crystal; system; theory; remark; ΔE_B(Zr 3d5/2) relative to the substrate line [eV]
OH-terminated m-ZrO₂(-111) (4.5 bridging OH nm⁻²); "surface Zr atom (bonded to 6 O, and to O of the adsorbate; 1.6 Å below the adsorbate-free surface's top heavy atom) beside reacted BuPO3H2 (split into C4H10O3P (on Zr) and H (on O)), at a coverage of 0.75/nm²"; PBEsol ΔSCF on r²SCAN+rVV10 geometries; "its lab check passed, but had no case like this; other products may be lower; less sure for a transition metal in a compound"; -0.21